First-principles data

We ran PBE on Ni$_2$AlSe$_2$ (space group I4/mmm) and found that its frequency of the lowest Γ-point optical mode (negative values denote imaginary frequencies) is -50.45 cm⁻¹. We ran PBEsol on ordered Ga$_{0.25}$Al$_{0.75}$N (space group Pm) (+0.75% equibiaxial strain in (001)) and found that its frequency of the lowest Γ-point optical mode (negative values denote imaginary frequencies) is 173.6 cm⁻¹, its mean high-frequency relative permittivity is 4.867 and its long-wavelength refractive index n$_∞$ averaged over polarisation directions is 2.206. We ran MACE-MPA-0 (machine-learned potential) on IrCo$_2$PdSi$_8$ (space group P4/mmm) and found that its frequency of the lowest Γ-point optical mode (negative values denote imaginary frequencies) is 67.40 cm⁻¹. We ran PBE on fluorite-type CoSi$_2$ (space group Fm$\bar{3}$m) (+1% [111] uniaxial strain) and found that its frequency of the lowest Γ-point optical mode (negative values denote imaginary frequencies) is 317.5 cm⁻¹.